Simulation summary

Calculations on diarsenic pentasulfide (space group Fdd2) with phonons at Γ and the response to a field (r2SCAN+rVV10) yield an ε_s (AMSET input) of 7.7 and a ħω_po of 19 meV.